Computed values

Crystal & Space group & Case & Method & Remark & Result \\
\hline
wurtzite gallium nitride & - & diffusion of interstitial Al, path: the lowest for long-range travel within one plane, charge +3 & DFT (r2SCAN) & not checked against measurements & migration barrier at a hydrostatic volume change of -1.5% 1.373 eV; migration barrier at a hydrostatic volume change of +1.5% 1.139 eV; migration barrier at -1% strain under uniaxial stress along [100] in the most favourable orientation 1.237 eV; migration barrier at +1% strain under uniaxial stress along [100] in the most favourable orientation 1.209 eV \\
zinc-blende SiGe & F$\bar{4}$3m & $\mathrm{C_{Si}}$-$\mathrm{V_{Si}}$ associate, ordered compound, not a random alloy, M$_{tot}$(q = +1) = 1 μB, M$_{tot}$(q = 0) = 0 μB & DD-r²SCAN & the same atoms are lower as another defect; the spin is unsure; may be a broken-symmetry spin state; such values missed their lab check & emission width at 0 K (electron capture at charge +1) 0.08 eV \\
Si substituting for Mo at the Σ9 (114)[1-10] symmetric tilt grain boundary in bcc Mo & - & one Si atom per 0.21 nm² of boundary, pulled along its normal at 0 K with the lateral lattice held, 36-site bicrystal 4.5 Å across at its narrowest with boundaries 14 Å apart & DFT-PBEsol & not checked against measurements; usually a few % past an instability & ideal tensile strength (the highest normal stress) 27.4 GPa \\
bare Cu(111) slab & - & C atom (bonded to 3 H and S) of intact adsorbed MeSO3H, θ = 1.14 nm⁻² & RPBE ΔSCF on r²SCAN+rVV10 geometries & not checked against measurements & core-level C 1s binding-energy shift (relative to C bonded to 3 H and S in gaseous MeSO3H, after adding the adsorbate-free surface's work function) -1.73 eV \\
La substituting for Zr at the 180° domain wall on (100) in ferroelectric orthorhombic (Pca2_1) ZrO$_{2}$ & - & with the tetragonal pattern reversed and the polar layers in register, charge -1, defect at (0, 0, 0) of the non-polar parent's cell, one defect per 51 Å² of wall & HSE06 on r²SCAN+rVV10 geometries & not checked against measurements; uncorrected for its images' field, which can attract the wall & binding energy to the wall (positive if they attract) 0.369 eV; size of its energy difference between the two domains 0.001 eV \\
gaseous GeCl(NMe2) & - & name: chloro(dimethylamido)germanium & binary-encounter-Bethe (BEB) theory on Hartree-Fock orbitals with an ωB97M-V threshold & not checked against measurements & total electron-impact ionization cross section at 10 eV 0.235 Å²; total electron-impact ionization cross section at 12 eV 0.921 Å²; total electron-impact ionization cross section at 15 eV 2.54 Å²; total electron-impact ionization cross section at 20 eV 5.72 Å²; total electron-impact ionization cross section at 30 eV 10.2 Å²; total electron-impact ionization cross section at 50 eV 13.7 Å² \\
an isolated pair of neutral Li and Cu atoms & - & lowest electronic state found, classical scattering by the repulsive part of the potential, by centre-of-mass energy & scalar-relativistic PBE0 & not checked against measurements & momentum-transfer cross section (at 100 eV) 1.48 Å²; momentum-transfer cross section (at 300 eV) 0.755 Å²; momentum-transfer cross section (at 1000 eV) 0.307 Å²; momentum-transfer cross section (at 3000 eV) 0.119 Å² \\
amorphous indium-zinc oxide (5:1 In:Zn) & - & O atom (bonded to 3 In and 1 Zn; 2.78 Å from the defect) at an O vacancy (charge 0; the missing O was bonded to 3 In and 1 Zn; nearest metals In at 1.8 Å, Zn at 2.4 Å, In at 2.6 Å, In at 2.7 Å and In at 3.0 Å) & HSE06 on r²SCAN geometries & such values missed their lab check; a learned potential made the glass; it may ionize in a larger cell & quadrupole coupling C_Q of ¹⁷O 4.13 MHz \\